Computed values

Crystal	System	Theory	Remark	¹⁷O QCC (C_Q) [MHz]
amorphous InGaZnO4 generated with a cooling rate of 3 K/ps	O atom (bonded to 1 In, 2 Ga and 1 Zn; 2.72 Å from the defect) at interstitial H (charge +1; as a hydroxyl; nearest metals Zn at 2.5 Å, In at 2.6 Å, Ga at 2.9 Å, Zn at 2.9 Å and Zn at 3.1 Å)	HSE06 on r2SCAN geometries	such values missed their lab check; a learned potential made the glass; includes a lasting rearrangement of the glass	-4.58